chalcopyrite ZnSnAs₂ (I4̄2d) by HSE06 hybrid DFT → calculated smallest direct gap 0.69 eV; vs observed: band gap 0.7 eV
α-NaAlO2 (R-3m) by r2SCAN meta-GGA → high-frequency dielectric constant ε_∞ 2.79, lowest optic-mode frequency ω_opt,min 204 1/cm, highest zone-centre vibrational frequency including the LO shift 821 1/cm, reciprocal effective permittivity for polarons (1/ε∞ − 1/ε0) 0.234
ordered Na₁.₇₅Li₀.₂₅O (P4̄3m) by GW (G₀W₀@r2SCAN) → calculated band gap 4.86 eV
Cu₃Se₂ (P4̄2₁m) by rev-vdW-DF2 → net spin moment 0.00 μB per atom